Calculated properties

According to HSEsol, CsKPdAs2 (Cmcm, #63) has a computed minimum direct band gap of 1.74 eV, a mass density of 4.82 g/cm^3 and a signed distance to the hull of all other phases (positive above) of -19 meV per atom. According to HSE, Rb2CuC3 (R3m, #160) has a heat of formation of 0.3 eV/atom. At the r2SCAN+rVV10 level, NiI2 (P-3m1, #164) shows an energy gain ΔE of the spin-spiral (SS) state vs. the lowest collinear state of 0.6 meV per magnetic atom, a turn angle per unit length of the magnetic spiral of 101 ° per nm, a spin-spiral period of 36 Å and a departure from collinearity between the closest mutually rotated neighbouring moments in the spiral of 40 deg. At the GGA-PBE level, EuNi5InAs2 (P4/mmm, #123) shows a largest site-resolved magnetic moment of 6.69 μB, a μ0M of 0.00 T, an absolute value of the spin polarization at EF of 0.0 % and an energy gain of the FM state over the most stable alternative spin configuration of -1 meV per magnetic atom. At the GGA-PBE level, NaScSn (Pnma, #62) shows a mass density of 3.70 g/cm^3, a signed distance to the hull of all other phases (positive above) of 149 meV per atom and an atomization energy per atom of 3.10 eV/atom. According to GGA-PBE, ScBe2 (Fd-3m) has a V/N of 13 Å³ per atom. According to r²SCAN, BiIrF6 (R-3, #148) has a mass density of 9.12 g/cm^3, a signed distance to the hull of all other phases (positive above) of 95 meV per atom and an atomization energy per atom of 3.81 eV/atom. At the r²SCAN level, PtCuAl (P4/nmm, #129) shows a heat of formation of -0.6 eV/atom. According to r²SCAN, ZrSnB2 (P3m1, #156) has a heat of formation of -0.6 eV/atom. At the r2SCAN+rVV10 level, As2PoTe2 (C2/m) shows a mass density of 6.85 g/cm^3 and an atomization energy per atom of 2.69 eV/atom. According to r2SCAN+U, BiMnO(AsO4) (C2/c) has a heat of formation of -1.6 eV/atom. At the r²SCAN level, Mn6BeZnC2 (Fm-3m, #225) shows a mass density of 5.80 g/cm^3, an atomization energy per atom of 4.04 eV/atom and a DOS at the Fermi level of 0.369 per eV per atom.